Calculated properties

CuTaS3 [Pnma] | derived from AMSET without the carriers' screening of phonons (r2SCAN's bands fitted to HSE06's, with spin-orbit coupling), and from the phonons' Boltzmann equation (r2SCAN+rVV10) | peak p-type ZT at 900 K with the lattice thermal conductivity scaled from 300 K: 0.475
NbAl3 [Pm-3m], (111) surface | DFT (r2SCAN) | workfunction: 4.49 eV [measured: NbAl3 (I4/mmm): work function 3.42 eV]
(111) A15 Nb3Al surface | DFT (r2SCAN) | surface energy γ: 2.16 J m-2
CaGaGe [P63/mmc], wavelength: 555, thickness: 200 | DFT (PBEsol) | smallest principal plasma frequency ħω_p: 2.25 eV | intermediate-to-maximum principal plasma frequency ratio: 1 | spectral reflectance at 555 nm: 56 % | −ε′/ε″ (555 nm): 0.00 | perceptual lightness L*: 79 | color coordinate a*: 0.00
Be2SeS [P-4m2] | DFT (r2SCAN) | net spin moment: 0.00 Bohr magnetons per atom
Fe5SiO8 [R3m] | r2SCAN+U | wavenumber of the most intense infrared absorption band: 774 1/cm | IIR of the most intense line: 2346 km/mol per formula unit | total integrated infrared absorption intensity per unit volume: 78.10 km/mol per Å³ | IR intensity ratio I_max/ΣI: 21 % | highest Γ-point phonon frequency without LO–TO splitting: 785 1/cm
(110) ZrMnSi2 surface [Immm] | DFT (PBEsol) | workfunction: 4.44 eV
TaAl2 [Pnma] | DFT (r2SCAN) | E_form: -0.32 eV atom⁻¹
Sc3GaS [Cmcm] | DFT (r2SCAN) | ρ: 3.91 g/cm^3 | ΔE vs. competing phases: 16 meV/atom | atomisation energy per atom: 4.73 eV atom⁻¹ | DOS at the Fermi level: 0.68 per eV per atom
(010) Ca3Sn2O7 surface [Cmc2_1] | DFT (r2SCAN) | surface energy γ: 1.27 J m-2
Sc2GeTe4 [I-42d] | r2SCAN+rVV10 | average volume per atom: 29.6 Å^3/atom
CdSiN2 [Pna2_1] | hybrid DFT (HSE06) | computed Eg^dir: 3.35 eV